Computed values

1. TiTa$_{5}$C$_{6}$ in P$\bar{3}$m1, No. 164: PET-OMat-S (machine-learned potential) mean atomic volume 11.1 Å³/atom
2. Mg$_{3}$Ir$_{2}$Cu in Cmmm, No. 65: hybrid DFT (HSE06) (remark: without LO-TO splitting) highest phonon wavenumber at q = 0 (without LO–TO splitting) 357 1/cm